titanium in place of silicon close to where SiO2 meets the polar surfaces of the 4H polytype of SiC, 1.3 Å into the 4H-SiC from interface 2, the C face, (000-1), of 4H-SiC against SiO2, at a site bonded to 4 C by TASK (remark: one site in one model; includes a wider rearrangement of the stack) => effective correlation energy U (charge +1) 1.06 eV